Within r2SCAN+U, MnInO3 [P63/mmc] is found to have a ρ$_{calc}$ of 6.22 g/cc and a signed distance to the hull of all other phases (positive above) of 4 meV atom⁻¹.
Within r²SCAN, Zr$_{2}$AuAl$_{3}$ [R$\bar{3}$m] is found to have a ρ$_{calc}$ of 7.21 g/cc, a signed distance to the hull of all other phases (positive above) of -38 meV atom⁻¹, a cohesive energy of the solid of 4.95 eV per atom and a D(E$_{F}$) of 0.50 per eV per atom.